Calculated properties

With DFT-PBEsol, we obtain for tetragonal BaMg2Cu4Ge2 (P4/mmm, tetragonal) a magnetic moment of 0.00 μB per atom.
With r2SCAN+rVV10, we obtain for tetragonal SiB4S4 (I-4, tetragonal) a cell volume per atom of 13.2 Å3/atom.